DFT results

MnZnSeTe (space group P3m1)
functional: revTPSS
remark: not the ground state
net spin moment: 1.2 μB per atom

RbNi4Sn6 (space group Fddd)
functional: GGA-PBE
net spin moment: 0.0 μB per atom

Cr2W3N5 (space group P-6m2, No. 187)
functional: GGA-PBE
remark: doubtful
net spin moment: 0.1 μB per atom

Sr2RuGeO6 (space group I4/m, No. 87)
functional: GGA-PBEsol
net spin moment: 0.2 μB per atom

CaMnPb (space group P4/nmm, No. 129), on the lattice of CaMnSn
functional: GGA-PBEsol
net spin moment: 1.3 μB per atom

ordered Ba0.5Sr0.5MnO3 (space group P-6m2, No. 187)
functional: GGA-PBE
net spin moment: 0.6 μB per atom

ThFe2 (space group Fd-3m, No. 227), at 12 GPa
functional: r2SCAN meta-GGA
net spin moment: 1.2 μB per atom

Ti4Fe2B (space group Fd-3m)
functional: GGA-PBE
net spin moment: 0.2 μB per atom

NaNi3GeSi (space group Imm2)
functional: GGA-PBE
net spin moment: 0.0 μB per atom

CrN (space group I4/mmm, No. 139)
functional: WC
net spin moment: 0.0 μB per atom

MgP2TiTe6 (space group C2, No. 5)
functional: DFT-LDA
remark: not the ground state
net spin moment: 0.0 μB per atom

Mo2VSnS8 (space group P-6m2, No. 187)
functional: DFT-LDA
net spin moment: 0.0 μB per atom